According to DFT-LDA, a neutral C interstitial defect in α-Zr (P6₃/mmc) (36-atom cell, from the pure elements) (remark: doubtful: it includes the strain energy of another functional's geometry) has an energy of formation of -1.81 eV.
According to r2SCAN meta-GGA, the (100) surface of Cd5S3Se2 (I-4m2) (4.2 Å film) has a nearest-neighbor distance averaged over all atoms of 2.502 Å, a z_max − z_min of the slab's atomic positions of 3.015 Å and a minimum distance between any two atoms of 2.463 Å.